Simulation summary

r2SCAN run on orthorhombic WMn₂Si (Ama2, No. 40) (remark: doubtful: a missing or small moment may come from starting with too little spin, or none) finished: formation energy referenced to the Pm3̄n phases of Mn₃Si and W₃Si = 103.7 meV/atom